Calculated properties

Task: estimate the HSE result for Al-site Si in O<sub>0.625</sub>Al<sub>0.25</sub>Hf<sub>0.125</sub> glass (remark: this method missed its lab check; a learned potential made the glass; only 2 of 6 sites gave a value).
Answer: SD of vertical charge transition level from E<sub>VBM</sub> across defect sites (q: 0 → -1) 0.80 eV

Task: estimate the r2SCAN+rVV10 result for Al<sub>0.38</sub>Hf<sub>0.36</sub>La<sub>0.26</sub>O<sub>1.68</sub> glass (remark: a learned potential made the glass; this method failed its lab check; its conductivities tend to be low).
Answer: Allen-Feldman thermal conductivity at 100 K 0.363 W/m·K, Allen-Feldman thermal conductivity at 150 K 0.509 W/m·K, Allen-Feldman thermal conductivity at 200 K 0.619 W/m·K, Allen-Feldman thermal conductivity at 250 K 0.700 W/m·K, Allen-Feldman thermal conductivity at 400 K 0.832 W/m·K and Allen-Feldman thermal conductivity at 500 K 0.874 W/m·K